Computed values

SnHfO3 in R3m by GGA-PBEsol => bulk modulus 129 GPa
trigonal InPbO3 in P-31m, #162 by DFT-LDA => formation energy -1.31 eV/atom
rhombohedral Be2Zn3Se4Te in R3m, #160, (11-20)-plane biaxial strain: -2% by HSE06 hybrid DFT => strain normal to the (11-20) plane 1.421 %
hexagonal LaCu2Ga3 in P6/mmm, #191, (10-10)-plane biaxial strain: -0.8% by HISS => density of states within about 0.2 eV of the Fermi level 0.229 states/eV per atom, energy relative to the unstrained cell 1.261 meV/atom, mean in-plane stress, positive in tension -1.251 GPa
GaIn6N2As5 in R3m by r2SCAN meta-GGA => density of states within about 0.4 eV of the Fermi level 0.086 states/eV per atom
hexagonal NaAcSbH in P-6m2, #187 by PBEsol+SOC => calculated band gap 0.52 eV
ScTi2InC in P4/mmm by WC => formation energy -0.65 eV/atom
β-tungsten monoboride in Cmcm, #63 by PET-MAD-S 1.6 (machine-learned potential) => lowest optical phonon at the zone centre (negative if imaginary) 147.9 cm⁻¹
chalcopyrite silver aluminum selenide in I-42d, #122, at 0.5 GPa by HISS+SOC => calculated smallest direct gap 2.759 eV [experimental value: AgAlSe2 (chalcopyrite, I-42d) at ambient pressure: band gap 2.55 eV]
tetragonal Hf4Ru in I4/m, #87 by r2SCAN meta-GGA => formation energy -0.29 eV/atom
orthorhombic Sr2Zn2Al in Immm, #71 by r2SCAN meta-GGA => density of states within about 0.2 eV of the Fermi level 0.549 states/eV per atom
monoclinic Ti2HfMoC4 in P2/m, #10 by r2SCAN meta-GGA => density of states within about 0.2 eV of the Fermi level 0.358 states/eV per atom
SiGe in P4322, -1.2% uniaxial strain along [001] by PBEsol on HSE06 bands+SOC (remark: doubtful) => electron mobility at 300 K (mean over directions) 721.2 cm²/(V s), electron mobility at 300 K (along the stress) 162.1 cm²/(V s), electron mobility at 300 K (across the stress, on average) 1001 cm²/(V s), hole mobility at 300 K (mean over directions) 6268 cm²/(V s), hole mobility at 300 K (along the stress) 8621 cm²/(V s), hole mobility at 300 K (across the stress, on average) 5092 cm²/(V s)
monoclinic SrYScTe4 in P2/m, #10 by DD-RSH-CAM => calculated band gap 1.49 eV
tetragonal HfZnIn2 in P4/mmm, #123 by PET-OMAD-S (machine-learned potential) (remark: without LO-TO splitting) => highest zone-center phonon 173 cm-1
monoclinic BaSr3Mg2As4 in Cm, #8, +1.5% uniaxial strain parallel to [001] by DD-r²SCANH => calculated band gap 2.00 eV
monoclinic Sc3GaN4 in C2/m, #12 by TM => volume 11.0 Å³/atom
SrMg2Al2 in I4/mmm by GGA-PBEsol => density of states within about 0.2 eV of the Fermi level 0.484 states/eV per atom
tetragonal HgSiN2 in I-42d, #122, at the lattice parameters of CdSiN2 by DFT-LDA => calculated smallest direct gap 1.445 eV
tetragonal Hf8AlPb3 in P422, #89 by GGA-PBEsol => volume 22.0 Å³/atom
monoclinic MgZn3Hg2S5Se in Cm, #8 by r²SCAN+rVV10 => formation energy -0.83 eV/atom
ilmenite nickel titanate in R-3, #148 by HSE06 hybrid DFT (remark: not the ground state) => calculated band gap 4.08 eV
rhombohedral KLaIn2Br6 in R3, #146 by r2SCAN meta-GGA => density 3.676 g/cm³, mean distance to the nearest neighbour 3.043 Å, lattice constant a 8.268 Å, lattice constant c 20.30 Å, mean distance from the La site to its 6 nearest neighbours 2.955 Å
monoclinic RhPt5 in C2/m, #12 by HSE06 hybrid DFT => formation energy 0.00 eV/atom